Calculated properties

| Compound | Symmetry | Case | Functional | Remark | Result | measured |
|---|---|---|---|---|---|---|
| Sn4Ge3 | No. 1 | V_Ge^0 (site 1 of 6), 28-atom host supercell | r²SCAN | doubtful: a label or description may not fit the structure that was computed | DOS within ~0.4 eV of E_F 0.239 states/eV per atom | - |
| Ru4VSc3 | No. 123 | (1 1 0) surface, 4.4 Å thick layer | GGA-PBEsol | - | specific surface energy 2.14 J m-2 | - |
| Hf6BGe2 | No. 157 | V_Hf^0 (11-fold site), 27-atom host supercell | GGA-PBEsol | - | DOS within ~0.4 eV of E_F 0.754 states/eV per atom | - |
| LuLaO3 | No. 62 | - | GGA-PBEsol | - | median optical excitation energy 8.120 eV | - |
| stannite SnHgCu2Se4 | - | Fe_Sn, on 1 of 4 sublattice sites | r²SCAN | - | cell parameter a 5.817 Å; c lattice constant 11.42 Å; average bond length at the dopant site (4 nearest neighbors) 2.401 Å; relative variation of the volume per atom -2.142 % | - |
| InAgYCa | No. 216 | Si_In, on 1 of 8 sublattice sites | r²SCAN | - | DOS within ~0.4 eV of E_F 0.457 states/eV per atom | - |
| ZnNiRhSc | No. 216 | Pd_Ni, on 1 of 8 sublattice sites | rev-vdW-DF2 | - | DOS within ~0.4 eV of E_F 0.473 states/eV per atom | - |
| AlLiSi2O6 | No. 21 | - | HSE | - | calculated largest spacing between adjacent energy levels near the Fermi level 6.831 eV; calculated ε(lowest unoccupied) − ε(highest occupied) 6.831 eV | - |
| AgYTe2O8 | No. 82 | Se_Te (site 1 of 2), on 1 of 8 sublattice sites | DD-r2SCANH | - | calculated largest spacing between adjacent energy levels near the Fermi level 2.934 eV; calculated ε(lowest unoccupied) − ε(highest occupied) 2.934 eV | - |
| SiSTe | P21/c | sheet, 2 layers | LDA | - | valence band maximum below the vacuum level 5.83 eV | - |
| NiRhLa2B2N2 | No. 115 | Al_B, 25% Al substitution | HSE | - | DOS within ~0.4 eV of E_F 0.263 states/eV per atom | - |
| BiSb3Te6 | No. 5 | Cl_Te (site 3 of 6), on 1 of 18 sublattice sites | GGA-PBEsol | - | cell parameter a 6.919 Å; cell parameter along the b axis 23.77 Å; c lattice constant 4.127 Å; average bond length at the dopant site (6 nearest neighbors) 3.195 Å; relative variation of the volume per atom -2.170 % | - |
| Al3Cu2Ag3 | No. 156 | (11-20) surface, 7.1 Å thick layer | HSE | - | vacuum work function 4.25 eV | - |
| Cu2Al3 | P-3m1 | As substituting for Cu, 1 in 12 | r²SCAN | doubtful | substitution energy E_sub 1.49 eV | - |
| YRb2CsI6 | No. 146 | Se_I (site 1 of 2), on 1 of 18 sublattice sites | r²SCAN | - | mean shortest interatomic distance from the doping site 2.738 Å; relative variation of the volume per atom -2.750 % | - |
| Ga4As3Sb | No. 121 | Ga_Sb^0, 32-atom host supercell | HSE | - | calculated largest spacing between adjacent energy levels near the Fermi level 0.625 eV; calculated ε(lowest unoccupied) − ε(highest occupied) 0.000 eV | GaAs0.75Sb0.25 (alloy, F-43m): band gap = 1.08 eV (film, 300 K, photoemission) |
| Ga3PtRu2 | No. 65 | (0 1 0) surface, 12.7 Å thick layer | r²SCAN | - | specific surface energy 1.76 J m-2 | - |
| SnIrRuTi | No. 119 | - | HSE | - | DOS within ~0.4 eV of E_F 0.246 states/eV per atom | - |
| Ga2Fe2YC | No. 123 | - | r²SCAN | - | cell parameter a 3.833 Å; c lattice constant 5.499 Å | - |
| Pb6Se5Te | No. 12 | - | GAM | doubtful | reciprocal of the direction-averaged inverse hole effective mass 0.139 mₑ | - |
| Lu12AsPS8 | No. 38 | - | PET-OMAD-S (machine-learned potential) | - | average volume per atom 19.7 Å³ per atom | - |
| Hf6TiMoC6N2 | Imm2 | - | r²SCAN | - | mean Ti–neighbor distance (6 nearest neighbors) 2.241 Å | - |
| Ag3Sc3TeSe5 | No. 157 | - | HSE | - | calculated energy band gap 1.41 eV | - |
| SrHgO2 | - | (11-20) film, about 12 Å thick, with Cd for the outermost Hg | PBEsol+D3(BJ) | - | valence band maximum below the vacuum level 4.50 eV | - |